According to HSE06, (V_O + F) near the interface of amorphous SiO<sub>2</sub> with overlying monoclinic HfO<sub>2</sub>(001) (d = 0.8 Å from interface 2 into m-HfO<sub>2</sub>) (remark: one site in one model; this method missed its lab check) has an isotropic Hf-177 hyperfine coupling of the atom with the most spin (charge state 0) of 218.7 MHz. According to HSE06, vacant O site near the boundary between non-crystalline La<sub>2</sub>O<sub>3</sub> and non-crystalline HfO<sub>2</sub> (d = 0.5 Å from interface 1 into a-La<sub>2</sub>O<sub>3</sub>, first shell 1 Hf / 3 La) (remark: one site in one model; this method missed its lab check) has an isotropic Hf-177 hyperfine coupling of the atom with the most spin (charge state +1) of 135.4 MHz.